With HSE, we obtain for a SnPd7P2(110) slab [Fmmm] (7.9 Å slab) a calculated energy band gap of 0.00 eV.
Calculations on a Co2Ir(11-20) slab [P-6m2] (3.9 Å slab) with GGA-PBEsol (remark: not the ground state) yield a near-Fermi-level density of states (DOS, window half-width ≈ 0.2 eV) of 1.386 states/eV per atom, a near-EF spin polarization of -33.74 % and a maximum atom-resolved spin moment of 1.929 μ_B.
With GGA-PBEsol, we obtain for a Mn-on-Al substitution in vanadium aluminium carbide MAX phase (on 1 of 8 sublattice sites) an a-axis lattice constant of 2.871 Å, a unit cell dimension c of 13.05 Å, an avg. dopant–NN distance (12 neighbors) of 2.794 Å and a ΔV_atom/V_atom of -0.392 %.
Calculations on a sheet of GeBi2Se4 [R-3m] (layer count 2) with TASK yield a valence band maximum below the vacuum level of 5.63 eV.
With GGA-PBEsol, we obtain for Cs2LiAlH6 [Fm-3m] a Voigt–Reuss–Hill shear modulus of 9.70 GPa, an E_Hill of 26.13 GPa, a C11 of 28.91 GPa, a C12 of 28.08 GPa, a C44 of 30.37 GPa and a ν_VRH of 0.346.
Calculations on Ca2Mg6Y [P6/mmm] with PET-OMat-S (machine-learned potential) yield a C44 of 12.10 GPa, a ν_VRH of 0.254, a longitudinal sound velocity vl (polycrystalline) of 5.030 km s⁻¹, a vt (polycrystal) of 2.890 km s⁻¹ and a Debye temperature (elastic) of 315.6 K.
Calculations on Pb substituting for Cu in CuInTe2 [I-42d] (1 in 8) with r2SCAN+rVV10 (remark: doubtful) yield an energy of substitution of 1.20 eV.
Calculations on MoTiSiC3 [P3m1] with PBEsol+DMFT yield a largest lasting magnetic moment of any d shell in the paramagnetic regime of 0.095 μ_B and a largest instantaneous d-shell magnetic moment of 1.740 μ_B.
Calculations on a neutral Se vacancy in Ge6S3SeTe2 [Pm] (relative to the pure elements, supercell of 48 atoms) with r²SCAN (remark: doubtful: it includes the strain energy of another functional's geometry) yield a defect formation energy of 2.02 eV.
With rigid-ion Morse (force field), we obtain for a rhombohedral CuScO2(11-20) slab (4.8 Å slab) a surface formation energy of 1.23 J/m2.
Calculations on ordered Cs0.2Rb0.8I [Immm] with PET-OMat-S (machine-learned potential) yield a Voigt–Reuss–Hill shear modulus of 4.40 GPa, an E_Hill of 11.35 GPa, a ν_VRH of 0.290, a longitudinal sound velocity vl (polycrystalline) of 2.092 km s⁻¹, a vt (polycrystal) of 1.138 km s⁻¹ and a Debye temperature (elastic) of 99.87 K.
As measured, bulk Sn2Nb (Fddd) has a band gap of 0 eV (a metal, no gap). Calculations on a Sn2Nb(100) slab [I4/mmm] (5.4 Å slab) with GGA-PBEsol yield a calculated energy band gap of 0.00 eV.